Computed values

Formula	Symmetry	Case	Theory	Remark	Result
Sr2SnI6	R-3m	neutral H interstitial, 36-atom cell	r2SCAN+D3(BJ)	-	net μ_spin per cell 1 μB
Ta2SnO6	C2/c	Fe substituting for Sn, 1 in 4	HSE06 hybrid DFT	-	calculated widest band gap in the vicinity of the Fermi level 3.125 eV; calculated energy gap between occupied and unoccupied states 3.125 eV; net μ_spin per cell 4 μB; largest single-site spin moment (m_max) 3.496 μB
triclinic CdPb5Se3Te3	P1	point defect Sb_Te (next to 1 Cd and 5 Pb), 1 of 6 replaced	r2SCAN meta-GGA	-	substitution energy E_sub 1.53 eV
monoclinic CdNa2O4Sn	P2/m	point defect v_Na^0 (site 1 of 2), 32-atom simulation cell	HLE17	-	net μ_spin per cell 1.006 μB; largest single-site spin moment (m_max) 0.117 μB
monoclinic Mn2S4Ti	Cm	-	r2SCAN meta-GGA	doubtful	minimum optical phonon frequency ω_min at the Γ point (imaginary modes negative) 96.09 cm⁻¹
orthorhombic O4SnZn2(110)	Cmmm	14.4-Å-thick slab	DFT (PBEsol)	-	surface energy σ 0.47 J/m2
monoclinic ClK2N2(010)	C2/m	10.5-Å-thick slab	HSE06 hybrid DFT	-	vacuum work function 1.43 eV
IrAg2CuAl4	P3m1	(11-20) surface, 6.3 Å film	DFT-LDA	doubtful: it includes the strain energy of another functional's geometry	surface energy σ 1.68 J/m2
MgSnIn4Se8	R3m	neutral Sn-on-Se antisite (next to 3 In and 1 Mg), 28-atom cell, from the pure elements	r2SCAN+SOC	doubtful: it includes the strain energy of another functional's geometry	formation energy E_f 2.58 eV
tetragonal NaPoSe2(001)	I41/amd	11.9-Å-thick slab	r2SCAN meta-GGA	-	average nearest-neighbour interatomic distance 2.820 Å; vertical distance between the film's topmost and bottommost nuclei 9.292 Å; closest atom–atom distance 2.650 Å
tetragonal BaBiLa	I4/mmm	point defect v_La^0, supercell size: 30 atoms, reference: pure elements	HSE06 hybrid DFT	doubtful: it includes the strain energy of another functional's geometry	formation energy E_f 0.66 eV
hexagonal BaHIS	P63mc	point defect O_i^0, 32-atom simulation cell	DFT-LDA	-	calculated widest band gap in the vicinity of the Fermi level 3.044 eV; calculated energy gap between occupied and unoccupied states 3.044 eV